* interstitial H in amorphous InGaZnO4 of low density (5.53 g/cm³), 168-atom sample no. 8: HSE06 (relaxed in HSE06) + transition-state theory with r2SCAN prefactors (remark: a learned potential made the glass; the activation energy is too high, to judge by measurements) activation energy of the defect diffusion coefficient, charge +1, 100–400 °C 1.41 eV, log10 of the diffusion pre-exponential factor D0 in cm²/s, charge state +1, 100 to 400 °C -0.8
* O impurity at the hcp-Ru Σ13(31-40)[0001] STGB, 1 solute atom per 0.83 nm²: DFT-PBEsol (remark: only its sign in r2SCAN was checked against measurements) free-surface minus interface segregation energy per solute atom (Rice-Wang, negative = embrittling), with the most stable site on either fracture surface -2.38 eV
* dried amorphous SiO2 surface exposing strained Si sites (free OH density 1.4 nm⁻²), Si2H6 adsorbed, 1.45 nm² supercell: transition-state theory on ωB97M-V//r2SCAN+rVV10 (remark: not checked against measurements; a lower, reacted state exists; one patch of a glass that a learned potential made; the slab has a lower form) activation energy of non-dissociative desorption at 250 °C (Arrhenius) 0.46 eV, 150 °C rate constant for desorption as the intact molecule, as log10(k/s⁻¹) 10.1, 250 °C rate constant for desorption as the intact molecule, as log10(k/s⁻¹) 11.2, 350 °C rate constant for desorption as the intact molecule, as log10(k/s⁻¹) 11.9, 450 °C rate constant for desorption as the intact molecule, as log10(k/s⁻¹) 12.4
* H-terminated Si(100)-(2×1), one H per surface dimer atom, reaction Si-H* + Hf(MeCp)2Me2 → Si-Hf(MeCp)2Me* + CH4 (Hf(MeCp)2Me2 = dimethylbis(methylcyclopentadienyl)hafnium), A = 1.18 nm², P = 10 Pa: transition-state theory on r2SCAN+rVV10 (remark: this method missed its lab check on sticking probabilities; crowded by its periodic images) Arrhenius activation energy Ea with the adsorbed state as initial state, T = 250 °C 1.04 eV, log10 A (s⁻¹), reaction from the adsorbed state, 250 °C 11.8, log10 of the forward rate constant from the adsorbed state (s⁻¹) at 250 °C 1.7
* monoclinic HfO2, Sc substituting for Hf adjacent to H at an interstitial site, M_tot = 1 μ_B at q = -1, M_tot = 0 μ_B at q = -2: DFT-r2SCAN (remark: one charge is never the lowest (negative U); the pair isn't bound at some charges; from an extrapolated curve; such values missed their lab check) energy released on relaxing charge state -2 from the equilibrium geometry of charge state -1 to its own 3.03 eV
* the reaction MoCl4(g) + 4 BH3(g) → Mo(s) + 4 BH2Cl(g) + 2 H2(g): RPBE//rev-vdW-DF2 (remark: this method missed its lab check, putting depositions too far uphill) electronic contribution to the reaction energy -2.84 eV, ΔG_rxn (200 °C, each gas at 1 bar) -3.39 eV, ΔG_rxn (300 °C, each gas at 1 bar) -3.49 eV, ΔG_rxn (400 °C, each gas at 1 bar) -3.59 eV